DFT results

| compound | symmetry | case | method | remark | net spin moment [Bohr magnetons per atom] |
|---|---|---|---|---|---|
| CoC4N2H4Cl2 | Cmmm | sheet, 3-layer | HSE06 | - | 0.23 |
| ZrFeCo4 | F-43m | - | GGA-PBEsol | - | 1.24 |
| Cr2As (100) surface | P4/nmm | 7.0 Å slab | MS0 | doubtful | 0.97 |
| ZrMnGe (010) surface | Pnma | 3.7 Å slab | SCAN+rVV10 | - | 0.99 |
| Ru2Co5 | - | (0001) film, about 14 Å thick ({111} on the underlying cubic axes), with Cu for the outermost Ru | GGA-PBEsol | - | 1.20 |
| La3Co3Bi (0001) surface | P63/m | 4.2 Å slab | r²SCAN | - | 0.00 |
| Mn6WCr | Amm2 | - | r²SCAN | doubtful | 0.47 |
| Mn2PdPtTe8 | C2/m | - | HSE06 | - | 0.54 |
| MnCoB2 | Pmc21 | (010) surface, 7.9 Å film | GGA-PBEsol | - | 0.76 |
| RbMnVCl6 | P312 | (11-20) surface, 12.6 Å film | LDA | - | 0.78 |
| Fe5Ir (101) surface | P4/mmm | 10.7 Å slab | optB88-vdW | - | 2.35 |
| MnAs2F12 | P-1 | - | HSE06 | - | 0.33 |